Calculations on GeRuO₃ (Cmc2₁) with r²SCAN yield a highest magnetic moment on any atom of 0.98 μB, a saturation magnetisation μ_0M_s of 0.00 T and an unsigned degree of spin polarisation at E_F of 0.00 %.

Calculations on PaMo3O10 (P6mm) with r2SCAN+U yield a highest magnetic moment on any atom of 0.43 μB, a saturation magnetisation μ_0M_s of 0.19 T and an energy advantage of parallel spin alignment over the best alternative arrangement of 1 meV per magnetic atom.